Compound & Case & Theory & Remark & Stiffness coefficient C11 [GPa] & Stiffness coefficient C22 [GPa] & Stiffness coefficient C33 [GPa] & Stiffness coefficient C23 [GPa] & Stiffness coefficient C13 [GPa] & Stiffness coefficient C12 [GPa] \\
\hline
ZrO2 (polar orthorhombic Pca2₁) doped with Al on 6.25% of the cation sublattice and charge-balanced by vacancies on 1.56% of O sites & fully relaxed, one Zr30Al2O63 special quasirandom structure (SQS), single-domain, x_1 along the long axis and x_3 along P, with P referenced to fluorite & DFT (LDA) & not checked against measurements & 342 & 386 & 389 & 133 & 112 & 140 \\
polar orthorhombic (Pca21) Hf0.5Zr0.5O2 with Ce on 12.5% of the cation sites & (111) film at 0% biaxial strain, one quasi-random Hf14Zr14Ce4O64 cell, single domain, axis 1 the long one and 3 along the polarization as counted from fluorite & DFT-r2SCAN & not checked against measurements & 339 & 386 & 382 & 134 & 110 & 136 \\